First-principles data

* amorphous In-Ga-Zn-O (In:Ga:Zn = 4:1:1), O atom (neighbours In at 2.04 Å (which has 4 O), In at 2.07 Å (5 O), In at 2.15 Å (5 O); 2.82 Å from the defect) at interstitial H (charge -1; as H on metal; nearest metals Zn at 1.7 Å, In at 1.8 Å, Ga at 2.8 Å, In at 3.3 Å and In at 3.4 Å): DFT-r2SCAN (remark: not checked against measurements; a learned potential made the glass; usually not the lowest form at this charge; without the cell's charged background, about 0.2 eV higher per unit of positive charge; with the core hole its sign may differ) O 1s binding energy shift in the initial-state approximation, relative to the O mean in the pristine film -0.14 eV, initial-state O 1s core-level shift (CLS) from the same atom's binding energy in the pristine structure 0.30 eV